| Crystal | Case | Theory | Remark | Result |
|---|---|---|---|---|
| interface between Y3Au2 and InGaP2(001) | - | r²SCAN with HSE06 band edges | this method failed its lab check | electron barrier height 0.30 eV; hole barrier height 1.44 eV |
| film of a-Si0.8Ga0.2O1.38N0.35 on 4H-SiC | - | r2SCAN | a learned potential made the glass | dielectric layer mass density 2.655 g/cm^3; high-frequency dielectric constant of the insulator 2.536 |
| tetragonal ZnSnP2(110)/tetragonal InGaAs2(112) [zincblende (110)] interface, lattice match 2 | - | r²SCAN+rVV10 with dielectric-dependent hybrid r²SCAN band edges | not checked against measurements | barrier height for holes going from ZnSnP2 to InGaAs2 -0.40 eV; barrier height for electrons going from InGaAs2 to ZnSnP2 0.79 eV |
| F-43m GaAs(110) on I-42d CdSnP2(110) | - | r²SCAN+rVV10 with dielectric-dependent hybrid r²SCAN band edges | not checked against measurements | barrier height for holes going from GaAs to CdSnP2 0.30 eV; barrier height for electrons going from CdSnP2 to GaAs 0.36 eV |
| interface between Li and CdS(000-1) | - | r2SCAN | - | interfacial energy per unit area (γ_int) -4.01 J m-2 |
| rhombohedral GeSb2Te4(0001)/monoclinic Ta2O5(100) interface | - | r²SCAN+rVV10 with HSE06 band edges | - | barrier height for holes going from GeSb2Te4 to Ta2O5 4.25 eV |
| B impurity on a mixed (Ge,Si) site at the interface between NiSi0.5Ge0.5(10-1) and Si0.5Ge0.5(111) | at a coverage of 1.88 × 10¹⁴ atoms cm⁻² | HSE06 | an idealized interface; the same calculation in r2SCAN failed its lab check | impurity segregation energy (interface minus bulk Si0.5Ge0.5) -0.77 eV; impurity segregation energy (interface minus bulk NiSi0.5Ge0.5) -1.15 eV; ΔE for solute transfer (bulk Si0.5Ge0.5 → bulk NiSi0.5Ge0.5) 0.38 eV |
| Ru(0001) on top of ZrSiO4(101) | - | r²SCAN+rVV10 | - | interfacial distance 2.20 Å |